## MnMgSe2 (#160)
r2SCAN+rVV10 results
root mean square atomic displacement (Mg, ∥ c, 298 K): 0.136 Å
rms displacement of Mg perpendicular to c at 298 K: 0.127 Å
root mean square atomic displacement (Mn, ∥ c, 298 K): 0.132 Å
rms displacement of Mn perpendicular to c at 298 K: 0.131 Å
root mean square atomic displacement (Se, ∥ c, 298 K): 0.126 Å
rms displacement of Se perpendicular to c at 298 K: 0.121 Å

## ScAs3O9 (Cc)
r²SCAN results
RMS atomic displacement (Sc, a axis, 298 K): 0.083 Å
root-mean-square displacement of scandium atoms along b at 298 K: 0.089 Å
root mean square atomic displacement (Sc, ∥ c, 298 K): 0.084 Å
RMS atomic displacement (As, a axis, 298 K): 0.084 Å
root-mean-square displacement of arsenic atoms along b at 298 K: 0.085 Å
root mean square atomic displacement (As, ∥ c, 298 K): 0.086 Å

## Mg3Te2Se (Cc)
r2SCAN+rVV10 results
RMS atomic displacement (Se, a axis, 298 K): 0.120 Å
root-mean-square displacement of selenium atoms along b at 298 K: 0.119 Å
root mean square atomic displacement (Se, ∥ c, 298 K): 0.119 Å

## InSbS (#8)
r2SCAN+rVV10 results
RMS atomic displacement (S, a axis, 298 K): 0.145 Å
root-mean-square displacement of sulfur atoms along b at 298 K: 0.105 Å
root mean square atomic displacement (S, ∥ c, 298 K): 0.133 Å

## In3PO4 (P63)
r²SCAN results
root mean square atomic displacement (In, ∥ c, 298 K): 0.146 Å
rms displacement of In perpendicular to c at 298 K: 0.143 Å
root mean square atomic displacement (P, ∥ c, 298 K): 0.091 Å
rms displacement of P perpendicular to c at 298 K: 0.110 Å
root mean square atomic displacement (O, ∥ c, 298 K): 0.125 Å
rms displacement of O perpendicular to c at 298 K: 0.139 Å

## ZnCu2SiSe2S2 (#5)
r²SCAN results
RMS atomic displacement (S, a axis, 298 K): 0.087 Å
root-mean-square displacement of sulfur atoms along b at 298 K: 0.091 Å
root mean square atomic displacement (S, ∥ c, 298 K): 0.091 Å

## Hg2MgSe2S (#36)
r2SCAN+rVV10 results
RMS atomic displacement (Se, a axis, 298 K): 0.138 Å
root-mean-square displacement of selenium atoms along b at 298 K: 0.149 Å
root mean square atomic displacement (Se, ∥ c, 298 K): 0.153 Å
RMS atomic displacement (S, a axis, 298 K): 0.146 Å
root-mean-square displacement of sulfur atoms along b at 298 K: 0.125 Å
root mean square atomic displacement (S, ∥ c, 298 K): 0.120 Å

## AlIn3Cu4Se8 (#1)
r²SCAN results
RMS atomic displacement (Cu, a axis, 298 K): 0.138 Å
root-mean-square displacement of copper atoms along b at 298 K: 0.135 Å
root mean square atomic displacement (Cu, ∥ c, 298 K): 0.137 Å
RMS atomic displacement (In, a axis, 298 K): 0.112 Å
root-mean-square displacement of indium atoms along b at 298 K: 0.111 Å
root mean square atomic displacement (In, ∥ c, 298 K): 0.111 Å